crystal	system	theory	remark	charge transition level ε(+1/-1) below the CBM using the lowest-energy site of each charge state (-1 state restricted to the hydride) [eV]	trap depth below EC of the (+1/-1) level, with the energetically preferred site taken for each charge [eV]
H_i defect in amorphous In-Ga-Zn oxide, cation ratio In:Ga:Zn = 1:3:6	structure 6, 154 atoms per cell	DD-PBE0	a learned potential made the glass; not checked against measurements	-0.17	0.15